formula & symmetry & case & method & result \\
\hline
cubic perovskite KO₃Os & - & - & r2SCAN linear response & magnon bandwidth by linear response 291 meV; Curie-Weiss temperature by linear response -635 K; magnon speed by linear response 89.6 km/s \\
F₆Pd₂Pt & P4₂/mnm, No. 136 & - & r2SCAN linear response & magnon bandwidth by linear response 141 meV; Curie-Weiss temperature by linear response -451 K; magnon speed by linear response 51.6 km/s \\
Cr₄CuNiS₈ & F-43m, No. 216 & - & r2SCAN linear response & magnon bandwidth by linear response 247 meV; Curie-Weiss temperature by linear response -98 K; mean-field Curie temperature by linear response 593 K \\
CdCoH₃ & Pm-3m, No. 221 & - & r2SCAN linear response & magnon bandwidth by linear response 637 meV; Curie-Weiss temperature by linear response -1494 K; magnon speed by linear response 183.2 km/s \\
tetragonal CrF₃Rb perovskite & I4/mcm, No. 140 & transition: Néel & r2SCAN linear response & magnon bandwidth by linear response 47 meV; magnon speed by linear response 3.2 km/s \\